Relaxed structures from a DFT study of interstitial H near the interface of amorphous Al2O3 on bixbyite In2O3(001)

They can include metastable forms and reference structures, such as a clean host or a free molecule. Learned potentials proposed many of the starting structures, and made any amorphous part.

A periodic cell (Al88HIn96O276, charge -1), relaxed in HSE06:
461
Lattice="10.1571 10.1571 0 -10.1571 10.1571 0 0 0 26.5713" pbc="T T T"
O -0.54 3.23 0.001
O -3.173 11.302 0.003
O -3.624 4.086 0.088
H -0.379 11.023 0.112
O -0.58 13.405 0.06
O -3.714 14.128 0.218
O 1.96 4.52 0.265
O 1.963 14.736 0.284
O -6.281 9.496 0.374
O 3.867 9.539 0.355
In 2.657 7.829 0.923
In -7.478 7.8 0.973
In -2.265 2.706 1.103
In 0.084 4.982 1.069
In -2.595 7.772 1.127
In 7.617 7.766 1.128
In 0.085 15.112 1.126
In 0.214 19.997 1.07
In 2.708 2.807 1.242
In 0.095 9.842 1.195
In 5.318 10.764 1.235
In -2.269 12.83 1.188
In 2.747 12.98 1.17
In -4.797 5.449 1.261
In 5.353 5.448 1.265
In -4.864 10.743 1.267
O -0.829 1.249 2.108
O 6.322 9.116 2.12
O 1.174 6.454 2.156
O -3.868 9.105 2.177
O 4.211 14.216 2.224
O 1.187 16.609 2.167
O -6.158 6.8 2.338
O 3.988 6.831 2.303
O -5.98 14.234 2.254
O -8.448 9.185 2.435
O 1.674 9.197 2.412
O -0.947 11.485 2.377
O -1.42 4.141 2.483
O -3.372 6.354 2.528
O -1.132 8.671 2.508
O 3.657 11.523 2.543
O -1.424 14.347 2.524
O -3.379 16.532 2.531
O -1.088 18.831 2.477
O -6.52 11.522 2.563
O 6.51 11.919 2.625
O 1.368 3.65 2.687
O -3.715 11.901 2.672
O 1.383 13.787 2.679
In 2.639 5.274 3.304
In 7.826 10.297 3.316
In 2.641 15.403 3.311
In -2.386 10.324 3.427
In 5.508 7.794 3.648
In -0.181 2.687 3.678
In -4.653 7.772 3.68
In 0.46 7.768 3.664
In 0.471 17.932 3.66
In 4.907 12.848 3.753
In -5.27 12.865 3.779
In -0.185 12.885 3.756
In -7.503 10.329 4.001
In 2.646 10.345 3.984
In -2.371 5.233 4.057
In -2.388 15.408 4.078
O 3.991 8.747 4.748
O 1.337 1.716 4.848
O -1.064 6.816 4.821
O -6.165 8.738 4.772
O 6.779 9.21 4.85
O 6.432 13.848 4.828
O -1.059 16.985 4.821
O 3.636 4.16 4.923
O 1.719 6.374 4.886
O -3.398 9.19 4.899
O 8.739 11.442 4.869
O 1.337 11.875 4.868
O -3.733 13.858 4.855
O 3.653 14.304 4.907
O 1.722 16.52 4.892
O -1.454 11.428 5.016
O -3.844 6.444 5.239
O 6.301 6.464 5.239
O -8.914 9.123 5.221
O 1.242 9.131 5.21
O -0.96 4.045 5.26
O -6.073 11.506 5.296
O 4.09 11.507 5.277
O -0.974 14.216 5.303
In 0.144 0.51 6.224
In -2.388 2.705 6.224
In 2.674 2.721 6.235
In 0.149 5.595 6.225
In -7.494 7.784 6.218
In -2.416 7.782 6.231
In 2.662 7.796 6.211
In 7.741 7.798 6.209
In -4.949 9.982 6.233
In 5.218 9.979 6.2
In 2.682 12.874 6.234
In -4.951 15.075 6.245
In 5.211 15.064 6.237
In 0.151 15.764 6.236
In 0.14 10.662 6.256
In -2.398 12.87 6.278
O 1.256 4.061 7.215
O -6.068 6.446 7.203
O 4.083 6.455 7.201
O -0.984 9.119 7.199
O -3.844 11.529 7.219
O 6.333 11.527 7.181
O 1.264 14.219 7.217
O -0.986 19.293 7.18
O 3.636 9.216 7.543
O -1.049 1.739 7.64
O -3.368 4.13 7.559
O -1.432 6.364 7.564
O 1.327 6.827 7.646
O -3.759 8.762 7.644
O 6.398 8.767 7.621
O -6.528 9.207 7.557
O -8.449 11.45 7.594
O 1.711 11.452 7.6
O -3.379 14.301 7.579
O -1.437 16.539 7.565
O -1.053 11.892 7.709
O -6.145 13.839 7.685
O 4.021 13.832 7.676
O 1.328 16.987 7.657
In 2.67 5.258 8.436
In -2.414 10.333 8.42
In 7.746 10.335 8.399
In 2.676 15.41 8.436
In 4.855 7.804 8.747
In 0.491 2.711 8.766
In -5.304 7.799 8.758
In -0.214 7.79 8.767
In -4.602 12.876 8.791
In 0.496 12.873 8.779
In 5.568 12.868 8.772
In -0.219 17.956 8.763
In -2.394 5.249 9.094
In -7.49 10.33 9.113
In 2.673 10.33 9.11
In -2.393 15.418 9.101
O -3.75 6.826 9.839
O 6.404 6.837 9.839
O -1.047 3.67 9.872
O 1.323 8.766 9.89
O -1.441 9.216 9.943
O 8.715 9.225 9.932
O 6.787 11.451 9.937
O -6.151 11.893 9.938
O 4.016 11.894 9.93
O -1.045 13.844 9.882
O 1.319 18.925 9.894
O 1.703 4.136 9.985
O 3.628 6.396 9.962
O -3.377 11.453 9.958
O 1.708 14.294 9.987
O 3.627 16.551 9.965
O -3.792 4.07 10.302
O -0.97 6.438 10.333
O -6.08 9.161 10.322
O 4.082 9.16 10.315
O -3.793 14.234 10.311
O -0.971 16.606 10.335
O 1.245 1.372 10.361
O 1.255 11.527 10.366
In -2.38 2.717 11.28
In 2.675 2.691 11.347
In 0.134 4.884 11.303
In -4.914 5.611 11.276
In 5.24 5.616 11.279
In -7.48 7.829 11.302
In -2.437 7.798 11.277
In 2.68 7.827 11.3
In 7.718 7.803 11.276
In 0.114 10.005 11.302
In -4.967 10.696 11.329
In 5.194 10.696 11.321
In 2.68 12.847 11.345
In -2.38 12.879 11.284
In 0.134 15.048 11.304
In 0.112 20.162 11.303
O -3.872 9.144 12.226
O 6.286 9.147 12.228
O -6.028 14.202 12.165
O 4.133 14.2 12.164
O 1.234 6.429 12.348
O 1.233 16.592 12.345
O -0.991 1.374 12.378
O -0.99 11.533 12.373
O -1.407 4.121 12.633
O -3.362 6.37 12.598
O -1.066 8.778 12.633
O -3.741 11.976 12.64
O 6.417 11.974 12.631
O -1.407 14.283 12.637
O -3.362 16.531 12.601
O -1.067 18.935 12.632
O 1.35 3.653 12.747
O -6.132 6.877 12.68
O 4.025 6.877 12.681
O -8.482 9.195 12.659
O 1.678 9.192 12.652
O 1.353 13.815 12.744
O -6.537 11.467 12.844
O 3.625 11.465 12.837
In 2.736 5.27 13.382
In -2.489 10.29 13.43
In 7.667 10.287 13.435
In 2.734 15.43 13.378
In 0.386 7.75 13.782
In 0.387 17.908 13.787
In -0.164 2.723 13.911
In -4.638 7.741 13.923
In 5.523 7.738 13.927
In -5.238 12.886 13.862
In -0.164 12.886 13.908
In 4.918 12.885 13.857
In -2.288 5.305 14.142
In -2.289 15.466 14.147
In -7.59 10.213 14.28
In 2.573 10.21 14.271
O 3.815 4.23 14.805
O -1.241 6.974 14.848
O 3.82 14.397 14.801
O -3.172 8.947 14.872
O 6.989 8.943 14.881
O -1.239 17.136 14.853
O -5.986 9.043 14.979
O 4.175 9.039 14.976
O 1.061 11.552 15.048
O 1.058 1.397 15.069
O -3.441 3.564 15.082
O -3.439 13.724 15.091
O -4.039 6.137 15.243
O 2.158 6.264 15.247
O -1.48 11.273 15.194
O 8.678 11.272 15.198
O -4.353 11.395 15.207
O 5.809 11.389 15.197
O 2.14 16.427 15.239
O -0.816 4.152 15.322
O 6.115 6.136 15.25
O -0.818 14.313 15.321
O 1.115 8.886 15.418
O 1.107 19.047 15.43
Al -2.901 12.153 15.787
Al 7.255 12.152 15.784
Al -2.157 8.054 15.938
Al 8.008 8.056 15.952
Al -0.012 0.159 16.088
Al -5.372 10.282 16.084
Al -0.01 10.309 16.066
Al 4.791 10.277 16.08
O -6.815 11.301 16.239
O 3.348 11.303 16.224
Al -4.125 4.734 16.251
Al 3.059 4.909 16.282
Al -4.118 14.893 16.264
Al 3.052 15.07 16.274
O 1.6 3.85 16.408
O 1.598 14.007 16.395
Al 1.923 2.073 16.716
Al 0.054 4.753 16.71
Al 1.683 7.272 16.662
Al 1.926 12.229 16.701
Al 0.053 14.915 16.709
Al 1.67 17.438 16.66
O -1.006 9.036 16.895
O -1.009 19.204 16.919
O -5.52 14.241 17.117
O 4.634 14.242 17.109
O 0.116 6.485 17.179
O 0.108 16.647 17.184
O -2.691 4.866 17.387
O -3.085 7.592 17.357
O 7.086 7.584 17.371
O -2.691 15.026 17.402
O 0.648 1.057 17.523
O 0.658 11.198 17.492
O 7.303 12.206 17.548
O 2.853 6.097 17.637
O -4.58 9.887 17.584
O 5.583 9.876 17.579
O -2.85 12.208 17.554
O 2.848 16.263 17.622
O 1.476 8.474 18.011
O 1.471 18.637 18.017
O -0.39 3.918 18.303
Al -0.284 8.105 18.337
O -0.392 14.081 18.297
Al -2.156 3.458 18.405
Al -2.56 6.307 18.402
O 2.464 12.916 18.436
Al -2.153 13.619 18.413
Al -2.543 16.463 18.425
Al -0.283 18.276 18.363
O 2.464 2.763 18.453
Al -4.297 8.282 18.578
Al 5.867 8.273 18.584
Al 4.179 13.345 18.55
Al -5.977 13.353 18.562
Al -3.64 10.965 18.716
Al 6.517 10.952 18.714
O -6.008 7.972 18.967
O 4.153 7.968 18.968
Al 0.775 10.818 19.226
Al 1.107 3.578 19.338
Al -7.543 8.697 19.343
Al 2.613 8.688 19.342
Al -9.382 10.846 19.263
Al 1.102 13.721 19.331
Al 3.354 6.196 19.401
O -3.931 6.589 19.405
O 6.228 6.583 19.413
O -1.243 6.928 19.441
O -5.133 11.965 19.38
O 5.016 11.956 19.368
Al 3.32 16.337 19.39
O -1.227 17.089 19.468
O -3.329 9.404 19.589
O 6.827 9.391 19.598
O -0.411 9.503 19.562
O 4.299 14.708 19.645
O -0.403 19.682 19.597
O -3.221 3.897 19.707
O 4.3 4.557 19.658
O 2.473 10.397 19.745
O -3.207 14.055 19.729
O -7.684 10.406 19.757
O -2.42 11.601 20.038
O 7.725 11.584 20.023
O 0.316 2.18 20.147
O 0.303 12.3 20.078
O 1.887 4.876 20.226
O 1.891 15.05 20.18
O 2.12 7.312 20.301
O 2.115 17.48 20.302
Al -4.21 5.303 20.59
Al -1.897 9.795 20.637
Al -4.192 15.47 20.617
Al 8.255 9.812 20.654
Al -6.211 11.164 20.778
Al 3.938 11.166 20.77
Al -3.674 12.72 20.924
Al 6.502 12.711 20.9
O -5.863 6.243 21.206
O 4.296 6.26 21.218
Al -1.582 6.761 21.254
Al -1.537 16.902 21.297
Al 3.713 4.238 21.417
Al 3.707 14.393 21.406
Al -0.87 2.257 21.547
Al -0.93 12.387 21.453
O -7.042 12.633 21.5
O 3.095 12.637 21.486
Al 1.676 6.154 21.643
Al 1.669 16.317 21.632
O -2.842 5.655 21.731
O -4.616 11.377 21.738
O 5.549 11.374 21.722
O -2.821 15.813 21.747
O -2.248 8.351 21.784
O 7.933 8.351 21.796
O -6.396 9.494 21.778
O 3.736 9.506 21.787
O -4.694 14.099 21.791
O 5.459 14.086 21.776
O -0.93 10.661 21.936
O -0.094 6.096 21.989
O 9.202 10.688 22.002
O -0.064 16.24 22.048
O -2.377 2.937 22.074
O -2.406 13.052 22.117
Al -6.147 7.709 22.185
Al 3.992 7.718 22.21
O 0.13 13.556 22.278
O 0.169 3.378 22.484
O 2.47 14.84 22.628
O 2.507 4.672 22.666
Al 1.763 13.047 22.742
Al 1.847 2.865 22.811
O 2.401 7.35 22.864
O -8.628 11.139 22.945
O 2.429 17.506 22.857
O 1.51 11.191 22.994
Al -3.188 4.218 23.071
Al -3.153 14.37 23.103
Al -7.18 10.171 23.209
Al 2.945 10.189 23.212
Al 6.978 8.283 23.339
Al 0.037 0.101 23.397
Al -0.185 4.94 23.398
Al -3.176 8.273 23.354
Al -0.001 10.27 23.376
O -4.905 7.699 23.473
O 5.257 7.715 23.475
Al -4.382 11.342 23.486
Al 5.769 11.344 23.466
Al -0.057 14.992 23.475
O 0.117 8.617 23.958
O -3.236 10.004 23.985
O 6.929 10.015 23.978
O 0.155 18.77 23.962
O -6.011 11.092 24.133
O 4.141 11.119 24.102
O 6.219 12.878 24.146
O -1.706 4.625 24.16
O -4.031 5.323 24.199
O -3.961 12.881 24.193
O -1.652 14.813 24.168
O -3.974 15.523 24.195
O -2.168 7.271 24.368
O -2.156 17.537 24.425
O 0.869 5.861 24.541
O 1.271 13.62 24.462
Al 1.786 17.899 24.523
O 1.671 3.168 24.589
Al 1.768 7.733 24.55
O -0.74 11.304 24.631
O 0.834 16.192 24.608
O -7.61 9.365 24.659
O 2.551 9.363 24.657
O -0.636 1.072 24.773
Al -5.313 6.349 24.869
Al 4.869 6.336 24.893
Al 2.345 4.894 25.157
O 4.056 14.724 25.233
Al 2.293 15.154 25.195
Al -2.593 15.968 25.235
O 4.13 4.585 25.291
Al -2.65 5.734 25.281
O 3.164 6.806 25.435
Al -0.712 7.745 25.374
Al -2.191 10.501 25.401
Al 7.974 10.493 25.372
O 3.154 16.976 25.444
Al -0.632 17.894 25.382
Al 5.319 13.498 25.522
Al 0.494 2.269 25.575
Al 0.401 12.437 25.563
Al -4.865 13.427 25.597
Al 3.3 10.706 25.719
Al -6.905 10.65 25.762
O -1.691 9.011 26.232
O -4.155 6.73 26.28
O 6.054 6.722 26.29
O 0.885 8.019 26.29
O 8.655 9.127 26.296
O 1.859 11.653 26.266
O -5.928 12.172 26.45
O 4.398 12.215 26.447
O 0.921 18.289 26.357
O -8.546 11.348 26.53
O 7.036 11.307 26.546
O -1.375 6.308 26.554
O -1.34 16.507 26.552
